DFT results

[HSE06, as a correction to r2SCAN+rVV10] RbW₂O₄F₅ in C2/m, (100)-oriented surface, atoms: as cut: HSE06-calculated ionization energy (IE) = 10.16 eV, electron affinity (EA) from the HSE06 hybrid functional = 5.74 eV
[HSE06, as a correction to r2SCAN+rVV10] ScVO4 in C2/m, (001) surface (remark: the crystal distorts in a learned potential): HSE06-calculated ionization energy (IE) = 7.84 eV, electron affinity χ of the lowest-energy surface calculated with HSE06 = 4.18 eV
[HSE06, as a correction to r2SCAN+rVV10] Cd4(SH)S3Cl in P21/m, (001) surface: HSE06-calculated ionization energy (IE) = 6.58 eV, electron affinity χ of the lowest-energy surface calculated with HSE06 = 3.94 eV
[HSE06, as a correction to r2SCAN+rVV10] T2-MgAl₂C₂ in P3̄m1, (0001)-oriented surface, against: water: HSE06-calculated ionization energy (IE) = 4.05 eV, electron affinity (EA) from the HSE06 hybrid functional = 1.52 eV